Simulation summary

When CdHgAsBr (Pmma) is calculated with r2SCAN+rVV10+SOC (remark: doubtful: it includes the strain energy of another functional's geometry), the formation energy from the elements is -0.50 eV atom⁻¹.
When CoPt₈ (I4/mmm) is calculated with HSE (remark: doubtful: it includes the strain energy of another functional's geometry), the formation energy from the elements is -0.21 eV atom⁻¹.
We ran LDA on MnAgAl₂ (P4/mmm) (remark: doubtful: it includes the strain energy of another functional's geometry) and found that its formation energy from the elements is -0.11 eV atom⁻¹.
When CsRb₂Au₃As₂ (R3̄m) is calculated with r²SCAN, the formation energy from the elements is -0.61 eV atom⁻¹.
When YNi₄As₂ (P4₂/mnm) is calculated with r²SCAN, the formation energy from the elements is -0.66 eV atom⁻¹.
When MgPbS2 (R-3m) is calculated with PET-OMat-S (machine-learned potential), the formation energy from the elements is -0.94 eV atom⁻¹.
We ran HSE on Zr2O (P-3m1) (remark: doubtful: it includes the strain energy of another functional's geometry) and found that its formation energy from the elements is -1.84 eV atom⁻¹.
We ran AM05 on Ga₂SiSe (I4̄2d) (remark: doubtful: it includes the strain energy of another functional's geometry) and found that its formation energy from the elements is -0.23 eV atom⁻¹.